Calculated properties

CHCCHCHCCH* → CHCCHCHCC* + H* on Ru(10-11) by harmonic transition-state theory on optB88-vdW//rev-vdW-DF2 (remark: the same calculation in rev-vdW-DF2 missed its lab check on barriers) -> log10 of the forward rate constant in s⁻¹ (200 °C) 8.0, log10 of the forward rate constant in s⁻¹ (300 °C) 8.9, log10 of the forward rate constant in s⁻¹ (400 °C) 9.5, log10 of the backward rate constant in s⁻¹ (300 °C, per site at unit coverages) 5.6, log10 of the reaction probability per collision from the gas (300 °C) 0.0
decomposition of surface-bound HCOOH to surface-bound CHOH and O on Mo(110) already carrying 6.2 O adatoms per nm², surface cell area 1.12 nm² by harmonic transition-state theory on RPBE//rev-vdW-DF2 (remark: the layer rearranges into a higher form than its reference, and a lower one may exist; the barrier may be too high, as the path starts above the reactants' lowest state) -> log10 of the forward rate constant in s⁻¹ (200 °C) 10.4, log10 of the forward rate constant in s⁻¹ (300 °C) 10.9, log10 of the forward rate constant in s⁻¹ (400 °C) 11.3